crystal & system & functional & remark & result \\
\hline
gas-phase reaction CH3NNH → CH3NN + H & - & r2SCAN-D4//PBE0-D3(BJ) & not checked against measurements & reaction enthalpy at 298 K 255.7 kJ mol⁻¹ \\
bare (110) face of tungsten & reaction Hf(MeCp)2Me(OMe) → C14H19HfO* + H* (by C-H scission; Hf(MeCp)2Me(OMe) = methoxo(methyl)bis(methylcyclopentadienyl)hafnium) at a full inhibitor layer of butanal (bound by butanal → C4H7O* + ½ H2; 4.0 per nm²), less one molecule per cell,, 1.48 nm² of surface per supercell & rev-vdW-DF2//r2SCAN+rVV10 & not checked against measurements & E_TS relative to the separated reactants 0.34 eV; reaction barrier from the adsorbed state 1.28 eV; shift of the transition-state energy by the inhibitor, inhibited less uninhibited surface, each at its best site 2.73 eV; final-state energy with products adsorbed, relative to reactants at infinite separation -0.25 eV \\